Computed values

| formula | theory | remark | −ΔE_ads at the most stable site, relative to the free atom [eV] | energy at the global minimum site vs. adatom on the pristine sheet [eV] |
|---|---|---|---|---|
| one Ta atom on free-standing monolayer 1H-MoS2 with two neighbouring S vacancies in the upper face | HSE06+rVV10 on r2SCAN+rVV10 geometries | the same calculation in r2SCAN+rVV10 missed its lab check; a lower state that displaces an atom of the sheet isn't counted | 7.30 | -4.38 |